PET-OMat-S (machine-learned potential) run on Pd2Te2SeS (P21), neutral V_Pd defect (site 1 of 2), 24 atoms per supercell, pure elements as reference (remark: doubtful: it includes the strain energy of another functional's geometry) finished: defect formation energy = 1.26 eV
MACE-MPA-0 (machine-learned potential) run on YbNi2P2 (Fmmm) finished: shear modulus (Hill average) = 70.92 GPa, Young's modulus (Hill average) = 180.1 GPa, elastic constant C11 = 251.0 GPa, elastic constant C12 = 51.93 GPa, elastic constant C13 = 93.77 GPa, elastic constant C33 = 191.7 GPa
DFT (r2SCAN) run on Co3Ni3Cu4 (P3m1), Ir substituting for Co (next to 9 Co and 3 Cu), 16.7% Ir (remark: doubtful) finished: spin polarisation near the Fermi level = -52.08 %
HISS run on YFeF6 (Fm-3m), (001) surface, 8.2 Å film finished: ionization potential = 11.05 eV
hybrid DFT (HSE06) run on Sr4GaBi (C2/c), (1 1 0)-oriented surface, thickness t = 15.1 Å (remark: doubtful: a label or description may not fit the structure that was computed) finished: work function = 2.48 eV
DFT-PBEsol run on Sr2RuGa (R3m) finished: volume = 31.7 Å³ per atom
DFT-PBEsol run on RuNiCu2Al4 (Amm2), Zn_Al defect (site 1 of 2), substituted fraction x = 1/16 finished: substitution energy = 0.61 eV
DFT (LDA) run on YRhPdZn (F-43m) finished: density of states within about 0.2 eV of the Fermi level = 0.523 states/eV per atom, mean Fermi velocity = 4.340 10⁵ m/s
MACE-MPA-0 (machine-learned potential) run on ScAlGa2Nb4O16 (P1) finished: transverse speed of sound in a polycrystal = 3.433 km/s, elastic Debye temperature = 513.1 K
DFT (r2SCAN) run on CaZn2Al2 (P4/nmm), (110) surface, 6.2 Å film finished: mean distance to the nearest neighbour = 2.649 Å, distance between the film's outermost nuclei = 4.680 Å, shortest distance between two atoms = 2.466 Å
OFR2 run on V2W3N5 (P-6m2), neutral Va_V defect, cell size N_atoms = 40 finished: density of states within about 0.4 eV of the Fermi level = 0.439 states/eV per atom
DFT (r2SCAN) run on ScInAl (P-6m2), neutral V_Al defect, cell size N_atoms = 36 (remark: doubtful) finished: mean outward shift of the defect site's first shell of neighbours = -0.278 Å
MACE-MPA-0 (machine-learned potential) run on Mg2NiO3 (P-3m1), (11-20)-oriented surface, thickness t = 8.9 Å finished: surface energy = 1.97 J/m²
DFT-PBEsol run on Zr3PtN (Cmcm), neutral V_Zr defect (14-fold site), 30 atoms per supercell, pure elements as reference finished: defect formation energy = 4.10 eV
HSE03 run on La2Sb (P4/nmm) finished: density of states within about 0.2 eV of the Fermi level = 0.913 states/eV per atom
r²SCAN+SOC run on ScAsTe (P4/nmm), (1 0 0)-oriented surface, thickness t = 9.7 Å (remark: doubtful: it includes the strain energy of another functional's geometry) finished: surface energy = 0.87 J/m²
hybrid DFT (HSE06) run on KAg3ZrSe4 (P-43m) finished: energy of formation = -0.90 eV per atom
hybrid DFT (HSE06) run on Zr3CuAl3Si2 (P-62m), (10-10)-oriented surface, thickness t = 5.8 Å finished: density of states within about 0.2 eV of the Fermi level = 0.556 states/eV per atom
hybrid DFT (HSE06) run on SiO2 (C2/c), Re substituting for Si (site 1 of 2), 1 in 18 finished: theoretical widest gap near the Fermi level = 3.115 eV, theoretical gap between filled and empty levels = 2.655 eV, net spin moment of the cell = 1 μB, largest spin moment on one atom = 0.526 μB [measured: undoped SiO2 (amorphous, fused silica): band gap = 9.0 eV (298 K)]
HISS+SOC run on NbVMo2 (Fm-3m), (1 1 0)-oriented surface, thickness t = 6.6 Å finished: density of states within about 0.2 eV of the Fermi level = 0.791 states/eV per atom
HISS run on Ti2Ni2Sn (P42/mnm), (1 0 0)-oriented surface, thickness t = 13.5 Å (remark: doubtful: it includes the strain energy of another functional's geometry) finished: surface energy = 2.17 J/m²
DFT (r2SCAN) run on Ge2TeS2 (Cc), neutral V_Te defect, 30 atoms per supercell, pure elements as reference finished: defect formation energy = 0.90 eV
hybrid DFT (HSE06) run on GeTe (P212121), sheet, 2 layers finished: electron affinity = 3.86 eV [measured: GeTe (R3m): electron affinity = 4.2 eV (2e+20 carriers per cm³, from Al-Al2O3-GeTe junction, tunnelling)]
DFT (LDA) run on Cd4ZnTe5 (I-4), (100) surface, 15.2 Å film finished: electron affinity = 4.46 eV